Calculated properties

At the r2SCAN level, PtNi₃Cu₂Al₄(112̄0) (space group P3m1, #156) (film thickness 8.0 Å) shows a ⟨dNN⟩ of 2.389 Å, a separation of the film's two opposite outermost atomic planes of 6.181 Å and a minimum interatomic distance of 2.341 Å.
According to r2SCAN, CaScSb(001) (space group I4/mmm, #139) (film thickness 16.0 Å) has a ⟨dNN⟩ of 3.138 Å, a separation of the film's two opposite outermost atomic planes of 13.47 Å and a minimum interatomic distance of 3.075 Å.
According to HSE06, BaCo₂F₆(112̄0) (space group P3̄1m, #162) (film thickness 10.6 Å) has a ⟨dNN⟩ of 2.060 Å, a separation of the film's two opposite outermost atomic planes of 9.808 Å and a minimum interatomic distance of 1.902 Å.
At the PBEsol level, a (101)-oriented slab of WGe₂ (~12 Å thick, outermost Ge replaced by Al) shows a ⟨dNN⟩ of 2.612 Å, an out-of-plane distance between the outermost atoms of 11.13 Å and a shortest interatomic distance between a substituted site and the remainder of the film of 2.601 Å.
According to r2SCAN, La₃IrSn₃Ge₂(101̄0) (space group P6̄2m, #189) (film thickness 6.6 Å) has a ⟨dNN⟩ of 2.890 Å, a separation of the film's two opposite outermost atomic planes of 5.132 Å and a minimum interatomic distance of 2.784 Å.
According to r2SCAN, LaScCu₄(101̄0) (space group P6/mmm, #191) (film thickness 7.3 Å) has a ⟨dNN⟩ of 2.551 Å, a separation of the film's two opposite outermost atomic planes of 5.586 Å and a minimum interatomic distance of 2.333 Å.
At the r2SCAN level, LaScC(010) (space group Pmmn, #59) (film thickness 4.6 Å) shows a ⟨dNN⟩ of 2.288 Å, a separation of the film's two opposite outermost atomic planes of 2.425 Å and a minimum interatomic distance of 2.175 Å.
According to PBEsol, the (11-20) surface of ScCrAs2 (space group R-3m) (7.5 Å film) has a ⟨dNN⟩ of 2.518 Å, a separation of the film's two opposite outermost atomic planes of 5.963 Å and a minimum interatomic distance of 2.434 Å.
According to PBEsol, a (101̄0)-oriented slab of MgLaCu₂ (~8 Å thick, outermost Cu replaced by Au) has a ⟨dNN⟩ of 2.754 Å, an out-of-plane distance between the outermost atoms of 6.466 Å and a shortest interatomic distance between a substituted site and the remainder of the film of 2.664 Å.
At the r²SCAN+D3(BJ) level, a nanosheet of VTe₂ (space group R3m, #160) (1L nanosheet) shows a ⟨dNN⟩ of 2.709 Å, an out-of-plane distance between the outermost atoms of 3.475 Å and an a-axis length of 3.600 Å.
According to PBEsol, SmRh₂B₂C(100) (space group I4/mmm, #139) (film thickness 3.8 Å) has a ⟨dNN⟩ of 1.841 Å, a separation of the film's two opposite outermost atomic planes of 1.865 Å and a minimum interatomic distance of 1.469 Å.
According to r2SCAN, the (110) surface of MgScHfFe (space group P4mm) (8.6 Å film) has a ⟨dNN⟩ of 2.665 Å, a separation of the film's two opposite outermost atomic planes of 6.926 Å and a minimum interatomic distance of 2.428 Å.
At the r2SCAN level, RuSn₄(110) (space group Ccce, #68) (film thickness 11.0 Å) shows a ⟨dNN⟩ of 2.678 Å, a separation of the film's two opposite outermost atomic planes of 9.853 Å and a minimum interatomic distance of 2.624 Å.
According to r2SCAN, TiGaAl(001) (space group I4₁/amd, #141) (film thickness 6.0 Å) has a ⟨dNN⟩ of 2.715 Å, a separation of the film's two opposite outermost atomic planes of 4.283 Å and a minimum interatomic distance of 2.671 Å.
At the r2SCAN level, Ir₃Pt(100) (space group I4/mmm, #139) (film thickness 7.7 Å) shows a ⟨dNN⟩ of 2.660 Å, a separation of the film's two opposite outermost atomic planes of 5.817 Å and a minimum interatomic distance of 2.641 Å.
According to r2SCAN, the (100) surface of Ta2SnSe4 (space group Imm2) (8.5 Å film) has a ⟨dNN⟩ of 2.588 Å, a separation of the film's two opposite outermost atomic planes of 7.591 Å and a minimum interatomic distance of 2.488 Å.
According to r2SCAN, Hf₄AlC₂Se(112̄0) (space group P6̄m2, #187) (film thickness 5.0 Å) has a ⟨dNN⟩ of 2.312 Å, a separation of the film's two opposite outermost atomic planes of 4.281 Å and a minimum interatomic distance of 2.147 Å.
At the r2SCAN level, the (100) surface of WMo2Ge6 (space group Fmmm) (7.0 Å film) shows a ⟨dNN⟩ of 2.569 Å, a separation of the film's two opposite outermost atomic planes of 4.886 Å and a minimum interatomic distance of 2.544 Å.
According to PBEsol, a (101̄0)-oriented slab of Hf₆AgSb₂ (around 13 Å in thickness, indices relative to the ordered structure's axes, outermost Hf exchanged for Zr) has a ⟨dNN⟩ of 2.833 Å, an out-of-plane distance between the outermost atoms of 11.58 Å and a shortest interatomic distance between a substituted site and the remainder of the film of 2.952 Å.
At the r2SCAN level, Mg₂PdSn₂(001) (space group I4₁/amd, #141) (film thickness 9.8 Å) shows a ⟨dNN⟩ of 2.751 Å, a separation of the film's two opposite outermost atomic planes of 8.039 Å and a minimum interatomic distance of 2.712 Å.
At the r2SCAN level, the (001) surface of InSb (space group P42/mnm) (11.6 Å film) shows a ⟨dNN⟩ of 2.807 Å, a separation of the film's two opposite outermost atomic planes of 9.790 Å and a minimum interatomic distance of 2.781 Å.
According to PBEsol, a (001) film of Fe2Ir5Ni2 (about 11 Å thick (on the ordered crystal's own axes), with Mn for the outermost Fe) has a ⟨dNN⟩ of 2.559 Å, an out-of-plane distance between the outermost atoms of 9.340 Å and a shortest interatomic distance between a substituted site and the remainder of the film of 2.634 Å.
At the r2SCAN level, Al₂Cu(010) (space group P2₁/m, #11) (film thickness 8.4 Å) shows a ⟨dNN⟩ of 2.560 Å, a separation of the film's two opposite outermost atomic planes of 7.028 Å and a minimum interatomic distance of 2.484 Å.
According to HSE06, the (100) surface of KNaCdSnS4 (space group I-4) (13.9 Å film) has a ⟨dNN⟩ of 2.556 Å, a separation of the film's two opposite outermost atomic planes of 13.07 Å and a minimum interatomic distance of 2.311 Å.
At the r2SCAN level, Ni₄Al(001) (space group I4/m, #87) (film thickness 3.5 Å) shows a ⟨dNN⟩ of 2.386 Å, a separation of the film's two opposite outermost atomic planes of 1.914 Å and a minimum interatomic distance of 2.371 Å.
At the r2SCAN level, the (100) surface of Sr2Pt2Pd2P3 (space group I-4m2) (4.2 Å film) shows a ⟨dNN⟩ of 2.459 Å, a separation of the film's two opposite outermost atomic planes of 2.784 Å and a minimum interatomic distance of 2.262 Å.
According to PBEsol, a (101̄0)-oriented slab of Ti₂Sn (~8 Å thick, outermost Sn replaced by Si) has a ⟨dNN⟩ of 2.630 Å, an out-of-plane distance between the outermost atoms of 6.657 Å and a shortest interatomic distance between a substituted site and the remainder of the film of 2.492 Å.
According to r2SCAN, the (110) surface of MgTi2Mo (space group P4/mmm) (6.8 Å film) has a ⟨dNN⟩ of 2.691 Å, a separation of the film's two opposite outermost atomic planes of 4.613 Å and a minimum interatomic distance of 2.573 Å.
According to PBEsol, Ba₂AgIn₂(010) (space group C2/m, #12) (film thickness 7.8 Å) has a ⟨dNN⟩ of 2.974 Å, a separation of the film's two opposite outermost atomic planes of 7.600 Å and a minimum interatomic distance of 2.748 Å.
At the HSE06 level, In₄AlP₅(100) (space group I4̄m2, #119) (film thickness 8.2 Å) shows a ⟨dNN⟩ of 2.471 Å, a separation of the film's two opposite outermost atomic planes of 6.837 Å and a minimum interatomic distance of 2.335 Å.
At the r2SCAN level, AuSn(100) (space group Pnma, #62) (film thickness 17.3 Å) shows a ⟨dNN⟩ of 2.792 Å, a separation of the film's two opposite outermost atomic planes of 15.28 Å and a minimum interatomic distance of 2.767 Å.
According to r2SCAN, Hf₆In₅Sb(010) (space group Cmmm, #65) (film thickness 19.8 Å) has a ⟨dNN⟩ of 3.056 Å, a separation of the film's two opposite outermost atomic planes of 18.51 Å and a minimum interatomic distance of 2.988 Å.